DFT results

hcp Cu
functional: GFN1-xTB (tight binding)
remark: without LO-TO splitting
highest phonon wavenumber at q = 0 (without LO–TO splitting): 149 cm^-1

NaAlS2 (P-3m1)
functional: LDA
remark: without LO-TO splitting
highest phonon wavenumber at q = 0 (without LO–TO splitting): 454 cm^-1

ordered Hf0.5Ti0.5S2 (I-4)
functional: PET-MAD-S 1.6+D3(BJ) (machine-learned potential)
remark: without LO-TO splitting
highest phonon wavenumber at q = 0 (without LO–TO splitting): 406 cm^-1

V2Ta4C3N3 (P3m1)
functional: GGA-PBEsol
remark: without LO-TO splitting
highest phonon wavenumber at q = 0 (without LO–TO splitting): 694 cm^-1

MgZnSeTe (Cc)
functional: PET-OMAD-S (machine-learned potential)
remark: without LO-TO splitting
highest phonon wavenumber at q = 0 (without LO–TO splitting): 281 cm^-1

Ti6CoCu (I4/mmm)
functional: GGA-PBEsol
remark: without LO-TO splitting
highest phonon wavenumber at q = 0 (without LO–TO splitting): 293 cm^-1

BaAl2HfO6 (R32)
functional: MACE-MPA-0 (machine-learned potential)
remark: without LO-TO splitting
highest phonon wavenumber at q = 0 (without LO–TO splitting): 739 cm^-1

C16H6F4N2O2 (P2_1/c), at p = 2 GPa
functional: rVV10
remark: without LO-TO splitting
highest phonon wavenumber at q = 0 (without LO–TO splitting): 3314 cm^-1

Ni3Co3Ga2 (Pmmm)
functional: GGA-PBEsol
remark: without LO-TO splitting
highest phonon wavenumber at q = 0 (without LO–TO splitting): 288 cm^-1

Cs2FeSe2 (Ibam)
functional: GGA-PBEsol
remark: without LO-TO splitting
highest phonon wavenumber at q = 0 (without LO–TO splitting): 238 cm^-1

YLuAu4O8 (I-4)
functional: SevenNet-l3i5 (machine-learned potential)
remark: without LO-TO splitting
highest phonon wavenumber at q = 0 (without LO–TO splitting): 533 cm^-1

KScRu2O6 (P4/mmm)
functional: SevenNet-l3i5 (machine-learned potential)
remark: without LO-TO splitting
highest phonon wavenumber at q = 0 (without LO–TO splitting): 834 cm^-1

P13C2 (R-3m)
functional: PET-MAD-S 1.6 (machine-learned potential)
remark: without LO-TO splitting
highest phonon wavenumber at q = 0 (without LO–TO splitting): 684 cm^-1

Zr3VC2P2 (P-3m1)
functional: GGA-PBEsol
remark: without LO-TO splitting
highest phonon wavenumber at q = 0 (without LO–TO splitting): 559 cm^-1

Co6Ni2AgAl6 (Fmmm)
functional: PET-OMat-S (machine-learned potential)
remark: without LO-TO splitting
highest phonon wavenumber at q = 0 (without LO–TO splitting): 349 cm^-1

CCl3F3Si (C2/m), at p = 2 GPa
functional: HSE06+D3
remark: without LO-TO splitting
highest phonon wavenumber at q = 0 (without LO–TO splitting): 1231 cm^-1

Zn2PbAs3 (Cm)
functional: MACE-MPA-0 (machine-learned potential)
remark: without LO-TO splitting
highest phonon wavenumber at q = 0 (without LO–TO splitting): 225 cm^-1

Ta2W3Nb2 (R-3m)
functional: GGA-PBEsol
remark: without LO-TO splitting
highest phonon wavenumber at q = 0 (without LO–TO splitting): 234 cm^-1

Na2MgZrSeS3 (Pm)
functional: PET-MAD-S 1.6 (machine-learned potential)
remark: without LO-TO splitting
highest phonon wavenumber at q = 0 (without LO–TO splitting): 324 cm^-1

Ga13P2 (R-3m)
functional: PET-MAD-S 1.6 (machine-learned potential)
remark: without LO-TO splitting
highest phonon wavenumber at q = 0 (without LO–TO splitting): 465 cm^-1

C3H5N3O8 (Cmc2_1), at p = 4 GPa
functional: MACE-MPA-0+D3(BJ) (machine-learned potential)
remark: without LO-TO splitting
highest phonon wavenumber at q = 0 (without LO–TO splitting): 3196 cm^-1

Cs2Li4MoO6 (P-3m1)
functional: PET-OMat-S (machine-learned potential)
remark: without LO-TO splitting
highest phonon wavenumber at q = 0 (without LO–TO splitting): 698 cm^-1

C18H10F2N2O4 (P-1)
functional: r2SCAN+D3(BJ)
remark: without LO-TO splitting
highest phonon wavenumber at q = 0 (without LO–TO splitting): 3240 cm^-1

Cd4HgSTe4 (Cm)
functional: Stillinger-Weber (force field)
remark: without LO-TO splitting
highest phonon wavenumber at q = 0 (without LO–TO splitting): 341 cm^-1

Ta8Cr (I4/mmm)
functional: MACE-MPA-0 (machine-learned potential)
remark: without LO-TO splitting
highest phonon wavenumber at q = 0 (without LO–TO splitting): 185 cm^-1

MgLaNO (Pca2_1)
functional: SevenNet-0 (machine-learned potential)
remark: without LO-TO splitting
highest phonon wavenumber at q = 0 (without LO–TO splitting): 548 cm^-1

Li4MnVAs3O12 (P1)
functional: PET-OMat-S (machine-learned potential)
remark: without LO-TO splitting
highest phonon wavenumber at q = 0 (without LO–TO splitting): 926 cm^-1

NbLi7 (Fm-3m)
functional: WC
remark: without LO-TO splitting
highest phonon wavenumber at q = 0 (without LO–TO splitting): 392 cm^-1

CH4 (I-43m)
functional: LDA
remark: without LO-TO splitting
highest phonon wavenumber at q = 0 (without LO–TO splitting): 3045 cm^-1

LiScSe2 (P3m1)
functional: r²SCAN
remark: without LO-TO splitting
highest phonon wavenumber at q = 0 (without LO–TO splitting): 379 cm^-1

Cd2SnS2Te (P-3m1)
functional: PET-OMAD-S (machine-learned potential)
remark: without LO-TO splitting
highest phonon wavenumber at q = 0 (without LO–TO splitting): 210 cm^-1

Ti2MnPd2CoAl2 (P-4m2)
functional: PET-OMat-S (machine-learned potential)
remark: without LO-TO splitting
highest phonon wavenumber at q = 0 (without LO–TO splitting): 341 cm^-1